Calculated properties

compound  space group  case  functional  remark  result
hexagonal intermetallic Co₂Al₅  P6₃/mmc  neutral Al-on-Co antisite defect (AlCo) (6-fold site), 28 atoms/cell  DFT-LDA  -  density of states within about 0.4 eV of the Fermi energy 0.330 states/eV per atom
orthorhombic intermetallic Ta₃TiCo₁₂  Immm  -  r2SCAN meta-GGA  doubtful  density of states within about 0.4 eV of the Fermi energy 0.832 states/eV per atom; spin polarisation near the Fermi level -66.70 %; maximum atom-resolved spin moment 1.378 Bohr magnetons; formation energy referenced to the I4/mmm phases of TiCo₃ and TaCo₃ 2.296 meV/atom
chromium gallium carbide MAX phase  -  Zr atom occupying a Ga lattice site (ZrGa), 25% Zr doping  HSE06 hybrid DFT  -  density of states within about 0.4 eV of the Fermi energy 0.389 states/eV per atom
tetragonal Mg₂ZrRh₄Ge (magnesium zirconium rhodium germanide)  P4/mmm  Hf atom occupying a Zr lattice site (HfZr), 1 out of 4  MS1  -  density of states within about 0.4 eV of the Fermi energy 0.270 states/eV per atom
tetragonal intermetallic SrHg₂In₂  I4/mmm  -  DFT (PBEsol)  -  density of states within about 0.4 eV of the Fermi energy 0.392 states/eV per atom
Mo3Ir  Pm-3n  Pd substituting for Ir, 1 in 8  HSE06 hybrid DFT  -  density of states within about 0.4 eV of the Fermi energy 0.878 states/eV per atom
tetragonal Sr₂RuPt₃Ge₄ (strontium ruthenium platinum germanide)  P4̄m2  Ni atom occupying a Pt lattice site (NiPt) (4-fold site), 1 out of 9  r2SCAN meta-GGA  -  density of states within about 0.4 eV of the Fermi energy 0.423 states/eV per atom
hexagonal intermetallic Ti₄Cu₃  P6/mmm  -  DFT-LDA  -  density of states within about 0.4 eV of the Fermi energy 1.215 states/eV per atom